DFT results

With DFT (r2SCAN), we obtain for tetragonal Hf-Ag compound HfAg [P4/nmm] (element: H) a computed band gap after filling with hydrogen of 0.00 eV.